First-principles data

According to DFT-PBE, ordered NiSe0.5S0.5 [P-6m2, no. 187] (+3.6% shear strain between [1-100] and [0001]) has an average vF of 3.667 10⁵ m/s, an E(ε) − E(0) of 0.029 meV per atom and a shearing stress of 0.087 GPa.

At the DFT-PBE level, RuPtNi2Si4 [Pm, no. 6] (-1.5% uniaxial strain along [100]) shows an a of 5.439 Å, a unit-cell edge length b of 3.252 Å, a lattice constant c of 6.079 Å, a theoretical density of 8.122 g/cm³, an average nearest-neighbor distance ⟨dNN⟩ of 2.355 Å and a minimum first-shell distance around Pt of 2.381 Å.